First-principles data

| Compound | Case | Functional | Remark | Result |
|---|---|---|---|---|
| a-InZnO (In:Zn = 1:3) | O atom (bonded to 3 In and 1 Zn; 3.08 Å from the defect) at interstitial H (charge +1; as a hydroxyl; nearest metals Zn at 2.4 Å, Zn at 2.5 Å, In at 2.6 Å, In at 2.9 Å and Zn at 2.9 Å) | HSE06 on r2SCAN geometries | such values missed their lab check; a learned potential made the glass; includes a lasting rearrangement of the glass | quadrupole coupling C_Q of ¹⁷O 2.45 MHz |
| a-InZnO (In:Zn = 1:5) | O atom (neighbours Zn at 1.88 Å (which has 4 O), Zn at 2.00 Å (4 O), In at 2.03 Å (5 O); 2.5 Å from the defect) at interstitial H (charge -1; as H on metal; nearest metals Zn at 1.7 Å, Zn at 1.7 Å, Zn at 2.1 Å, Zn at 2.6 Å and In at 3.1 Å) | LAK on r2SCAN geometries | such values missed their lab check; a learned potential made the glass; usually not the lowest form at this charge | quadrupole coupling C_Q of ¹⁷O 4.12 MHz; field-gradient asymmetry η 0.81 |
| a-GaZnO (Ga:Zn = 2:1) | O atom (bonded to 2 Ga and 1 Zn; 3.73 Å from the defect) at an O vacancy holding one H (charge +1; as H on metal; the missing O was bonded to 2 Ga and 1 Zn; nearest metals Ga at 2.1 Å, Zn at 2.4 Å, Ga at 2.5 Å, Ga at 2.6 Å and Zn at 3.2 Å) | HSE06 on r2SCAN geometries | such values missed their lab check; a learned potential made the glass | quadrupole coupling C_Q of ¹⁷O 3.79 MHz |
| a-InZnO (In:Zn = 5:1) | O atom (bonded to 3 In and 1 Zn; to 4 In without the defect; 3.76 Å from the defect) at interstitial H (charge -1; as a hydroxyl; nearest metals Zn at 2.4 Å, In at 2.6 Å, In at 2.6 Å, In at 2.7 Å and In at 2.9 Å) | LAK on r2SCAN geometries | such values missed their lab check; a learned potential made the glass; metals trap two of the electrons, and in HSE06 such forms are almost never as stable as charge +1; includes a lasting rearrangement of the glass | quadrupole coupling C_Q of ¹⁷O -3.39 MHz |
| amorphous In-Ga oxide (In:Ga = 2:1) | O atom (bonded to 2 In and 1 Ga; 3.24 Å from the defect) at two interstitial H from a split H2 (charge 0; as one H on metal and a hydroxyl; the metals nearest to either H are In at 1.8 Å, Ga at 2.6 Å, In at 2.7 Å, In at 2.7 Å and In at 2.8 Å) | HSE06 on r2SCAN geometries | such values missed their lab check; a learned potential made the glass | quadrupole coupling C_Q of ¹⁷O 4.46 MHz |
| amorphous In-Ga-Zn-O (In:Ga:Zn = 3:2:1) | O atom (bonded to 2 In and 2 Ga; 3.36 Å from the defect) at an O vacancy holding one H (charge -1; as H on metal; the missing O was bonded to 1 In, 1 Ga and 1 Zn; nearest metals In at 1.7 Å, Ga at 1.8 Å, Ga at 2.7 Å, Ga at 3.1 Å and In at 3.7 Å) | HSE06 on r2SCAN geometries | such values missed their lab check; a learned potential made the glass; metals trap two of the electrons, and in HSE06 such forms are almost never as stable as charge +1; includes a lasting rearrangement of the glass | quadrupole coupling C_Q of ¹⁷O 4.05 MHz |
| non-crystalline InGaZnO4 formed by cooling at 3 kelvin per picosecond | O atom (bonded to 1 In, 1 Ga and 1 Zn; 2.98 Å from the defect) at interstitial H (charge -1; as a hydroxyl; nearest metals Zn at 2.5 Å, In at 2.6 Å, In at 2.7 Å, In at 2.7 Å and In at 2.7 Å) | r²SCAN | such values missed their lab check; a learned potential made the glass; metals trap two of the electrons, and in HSE06 such forms are almost never as stable as charge +1; includes a lasting rearrangement of the glass | quadrupole coupling C_Q of ¹⁷O 5.27 MHz; field-gradient asymmetry η 0.79 |
| a-InGaO (In:Ga = 1:2) | O atom (bonded to 2 In and 2 Ga at 1.86 to 2.47 Å), defect-free, quenched sample 5 | r²SCAN | such values missed their lab check; a learned potential made the glass | quadrupole coupling C_Q of ¹⁷O 3.58 MHz; field-gradient asymmetry η 0.54 |
| a-GaZnO (Ga:Zn = 5:1) | O atom (bonded to 3 Ga; 3.22 Å from the defect) at an O vacancy (charge 0; the missing O was bonded to 3 Ga; nearest metals Ga at 1.2 Å, Ga at 1.7 Å, Ga at 2.6 Å, Ga at 3.1 Å and Ga at 3.1 Å) | r²SCAN | such values missed their lab check; a learned potential made the glass; includes a lasting rearrangement of the glass | quadrupole coupling C_Q of ¹⁷O 5.63 MHz; field-gradient asymmetry η 0.38 |
| amorphous In-Ga-Zn oxide (In:Ga:Zn = 1:3:2) | O atom (bonded to 3 Ga; 2.55 Å from the defect) at an O vacancy with one H 2.6 Å away (charge -1; as H on metal; the missing O was bonded to 1 Ga and 3 Zn; the metals nearest to the vacant site are Ga at 1.5 Å, Zn at 1.7 Å, Zn at 1.8 Å, Zn at 3.0 Å and Ga at 3.3 Å) | LAK on r2SCAN geometries | such values missed their lab check; a learned potential made the glass; metals trap two of the electrons, and in HSE06 such forms are almost never as stable as charge +1 | quadrupole coupling C_Q of ¹⁷O 3.71 MHz |
| a-InGaO (In:Ga = 1:5) | O atom (bonded to 1 In and 2 Ga at 1.80 to 2.18 Å) (the highest in coupling of 3 such), defect-free, quenched sample 4 | r²SCAN | such values missed their lab check; a learned potential made the glass | quadrupole coupling C_Q of ¹⁷O 5.31 MHz; field-gradient asymmetry η 0.44 |
| amorphous In-Ga-Zn-O (In:Ga:Zn = 2:3:1) | O atom (bonded to 2 In and 2 Ga; 3.11 Å from the defect) at an O vacancy (charge +2; the missing O was bonded to 2 In and 2 Zn; nearest metals In at 1.8 Å, Zn at 2.0 Å, Zn at 2.3 Å, In at 3.0 Å and Ga at 3.3 Å) | r²SCAN | such values missed their lab check; a learned potential made the glass | quadrupole coupling C_Q of ¹⁷O 2.48 MHz; field-gradient asymmetry η 0.12 |
| a-GaZnO (Ga:Zn = 1:1) | O atom (bonded to 2 Ga and 1 Zn at 1.84 to 2.01 Å) (the lower in coupling of 2 such), defect-free, quenched sample 8 | r²SCAN | such values missed their lab check; a learned potential made the glass; the sign means little, as η is near 1 | quadrupole coupling C_Q of ¹⁷O -5.16 MHz; field-gradient asymmetry η 0.94 |
| amorphous In-Ga-Zn-O (In:Ga:Zn = 2:1:1) | O atom (bonded to 1 In, 1 Ga and 1 Zn; 3.88 Å from the defect) at interstitial H (charge +1; as a hydroxyl; nearest metals Ga at 2.4 Å, Ga at 2.6 Å, Ga at 2.8 Å, In at 3.1 Å and Zn at 3.1 Å) | r²SCAN | such values missed their lab check; a learned potential made the glass | quadrupole coupling C_Q of ¹⁷O 4.95 MHz; field-gradient asymmetry η 0.10 |
| a-GaZnO (Ga:Zn = 1:5) | O atom (bonded to 2 Ga and 1 Zn; 3.59 Å from the defect) at interstitial H (charge +1; as a hydroxyl; nearest metals Ga at 2.4 Å, Zn at 2.4 Å, Zn at 2.5 Å, Ga at 2.6 Å and Zn at 2.7 Å) | r²SCAN | such values missed their lab check; a learned potential made the glass | quadrupole coupling C_Q of ¹⁷O 5.14 MHz; field-gradient asymmetry η 0.63 |
| amorphous In-Ga-Zn-O (In:Ga:Zn = 1:1:2) | O atom (neighbours Zn at 1.92 Å (which has 4 O), In at 2.16 Å (5 O), Zn at 2.29 Å (5 O), In at 2.30 Å (6 O); 3.09 Å from the defect) at an O vacancy holding one H (charge +1; as H on metal; the missing O was bonded to 1 In, 1 Ga and 2 Zn; nearest metals Ga at 1.8 Å, Zn at 2.2 Å, In at 2.5 Å, Zn at 2.9 Å and Ga at 3.2 Å) | r²SCAN | such values missed their lab check; a learned potential made the glass | quadrupole coupling C_Q of ¹⁷O -2.39 MHz; field-gradient asymmetry η 0.63 |
| a-Ga2O3 | O atom (bonded to 3 Ga; 2.56 Å from the defect) at an O vacancy (charge 0; the missing O was bonded to 4 Ga; nearest metals Ga at 2.0 Å, Ga at 2.1 Å, Ga at 2.3 Å, Ga at 2.3 Å and Ga at 3.1 Å) | LAK on r2SCAN geometries | such values missed their lab check; a learned potential made the glass | quadrupole coupling C_Q of ¹⁷O 5.18 MHz |
| a-InZnO (In:Zn = 2:1) | O atom (neighbours Zn at 1.97 Å (which has 3 O), In at 2.15 Å (6 O), In at 2.15 Å (6 O), In at 2.31 Å (6 O); 2.7 Å from the defect) at interstitial H (charge -1; as H on metal; nearest metals Zn at 1.7 Å, In at 2.1 Å, In at 2.2 Å, In at 3.0 Å and In at 3.0 Å) | LAK on r2SCAN geometries | such values missed their lab check; a learned potential made the glass; usually not the lowest form at this charge | quadrupole coupling C_Q of ¹⁷O 2.74 MHz; field-gradient asymmetry η 0.38 |
| a-InZnO (In:Zn = 1:2) | O atom (bonded to 1 In and 3 Zn; 3.24 Å from the defect) at interstitial H (charge -1; as H on metal; nearest metals Zn at 1.8 Å, In at 1.9 Å, In at 2.3 Å, Zn at 2.8 Å and Zn at 3.2 Å) | HSE06 on r2SCAN geometries | such values missed their lab check; a learned potential made the glass; usually not the lowest form at this charge; includes a lasting rearrangement of the glass | quadrupole coupling C_Q of ¹⁷O -1.42 MHz |
| amorphous In-Ga oxide (In:Ga = 1:1) | O atom (bonded to 2 In and 1 Ga; 2.96 Å from the defect) at an O vacancy (charge +2; the missing O was bonded to 3 In and 1 Ga; nearest metals In at 2.4 Å, In at 2.5 Å, Ga at 2.7 Å, In at 2.7 Å and Ga at 3.2 Å) | LAK on r2SCAN geometries | such values missed their lab check; a learned potential made the glass; the structure isn't a minimum in HSE06 | quadrupole coupling C_Q of ¹⁷O 4.63 MHz |
| a-InZnO (In:Zn = 1:1) | O atom (bonded to 2 In and 2 Zn at 1.97 to 2.25 Å), defect-free, quenched sample 6 | HSE06 on r2SCAN geometries | such values missed their lab check; a learned potential made the glass | quadrupole coupling C_Q of ¹⁷O -1.63 MHz |
| amorphous In2O3 | O atom (bonded to 3 In; 2.65 Å from the defect) at an O vacancy with one H 3.8 Å away (charge -1; as H on metal; the missing O was bonded to 3 In; the metals nearest to the vacant site are In at 1.8 Å, In at 1.9 Å, In at 2.2 Å, In at 3.5 Å and In at 3.5 Å) | r²SCAN | such values missed their lab check; a learned potential made the glass; it may ionize in a larger cell; metals trap two of the electrons, and in HSE06 such forms are almost never as stable as charge +1 | quadrupole coupling C_Q of ¹⁷O 3.80 MHz; field-gradient asymmetry η 0.30 |
| amorphous In-Ga-Zn-O (In:Ga:Zn = 1:4:1) | O atom (bonded to 2 Ga and 1 Zn at 1.82 to 2.06 Å), defect-free, quenched sample 5 | r²SCAN | such values missed their lab check; a learned potential made the glass | quadrupole coupling C_Q of ¹⁷O 4.79 MHz; field-gradient asymmetry η 0.78 |
| amorphous In-Ga-Zn-O (In:Ga:Zn = 1:2:1) | O atom (bonded to 2 In, 1 Ga and 1 Zn; 2.68 Å from the defect) at an O vacancy holding one H (charge +1; as H on metal; the missing O was bonded to 1 In and 2 Ga; nearest metals Ga at 1.8 Å, In at 2.3 Å, Zn at 2.8 Å, Zn at 2.8 Å and Zn at 3.1 Å) | LAK on r2SCAN geometries | such values missed their lab check; a learned potential made the glass | quadrupole coupling C_Q of ¹⁷O 2.20 MHz |